compound	symmetry	system	method	remark	result
dissociative (e,2e) reaction of gas-phase H2CS leading to neutral HCS and the H⁺ ion	-	-	CCSD(T)//ωB97X-D3(BJ)	not checked against measurements	thermochemical threshold Eth(0 K) 17.50 eV
hydroxylated (010)-oriented β-Ga2O3 surface with 5.8 × 10¹⁴ terminal and 5.8 × 10¹⁴ bridging OH per cm²	-	band of the bend of OH bonded to two Ga (mixed with the bend of OH bonded to Ga; the 4th highest in wavenumber of 6 such; 2 modes per cell), A_cell = 1.4 nm²	rev-vdW-DF2	not checked against measurements	IR intensity per cell with the field normal to the surface 18 km/mol
hexagonal Ru	#194	cleavage fracture on a (0001) plane decorated with S_Ru substitutional defects, 1 S per 4 primitive in-plane unit cells (planar density 3.95 × 10¹⁴ cm⁻²), electrically neutral cell, fracture plane between layers initially 2.13 Å apart	PBEsol on rescaled r²SCAN geometries	not checked against measurements	relaxed work of separation W_sep (both surfaces combined) 4.65 J m⁻²
cubic Rh	#225	vacancy-trapped fluorine	RPBE on rescaled r²SCAN geometries	not checked against measurements	log₁₀ cv for 50% F trapping at 100 °C (cv in vacancies per host atom) -45.6; log₁₀ cv for 50% F trapping at 400 °C (cv in vacancies per host atom) -26.3; log₁₀ cv for 50% F trapping at 800 °C (cv in vacancies per host atom) -17.3
α-quartz SiO2	P3221	S on O's site next to a vacancy of O, charge 0	r²SCAN	such values missed their lab check	O 1s initial-state CLS (binding-energy scale, perfect-crystal reference) of one atom at a distance of 3.3 Å from the defect centre 0.03 eV; O 1s initial-state CLS (binding-energy scale, perfect-crystal reference) of one atom at a distance of 3.8 Å from the defect centre -0.04 eV; initial-state O 1s core-level binding-energy shift relative to the perfect crystal (single atom 3.9 Å from the defect center, lower value of the 2 inequivalent sites at that distance) -0.10 eV; initial-state O 1s core-level binding energy shift relative to the pristine crystal for an atom 3.9 Å from the defect center (higher value of 2 inequivalent site types at that distance) 0.18 eV; initial-state O 1s BE shift vs. the perfect crystal (avg. of 2 atoms, 4.0 Å from defect center) 0.01 eV; O 1s initial-state CLS (binding-energy scale, perfect-crystal reference) of one atom at a distance of 4.1 Å from the defect centre 0.09 eV
aqueous cleavage of the Ge-Si bond of Ge(OSiH3)2(SiH3)-SiH3 (a cluster model of SiGe under its native oxide) by water	-	3 additional explicit water molecules, pure water, direct pathway without an adduct	ωB97M-V/C-PCM//B3LYP-D4	this method missed its lab check; in ωB97M-V/SMD it lies below a neighboring minimum, so is no barrier from that side	ΔG‡ of TS2 (2 H transfers) measured from the separated reactants at 25 °C 163.7 kJ/mol
unimolecular decomposition of the free TaFCl2 cation to Cl + TaFCl⁺	-	-	ωB97M-V//ωB97X-D3(BJ)	not checked against measurements	fragmentation energy at 0 K 5.01 eV
MoCl4 + HCl abstraction channel of the gas-phase H + MoCl5 reaction	-	-	PW6B95-D3(BJ)//ωB97X-D3(BJ)	the same calculation in ωB97M-V missed its lab check on transition metals' reaction enthalpies	ΔrH(298 K) -248.6 kJ/mol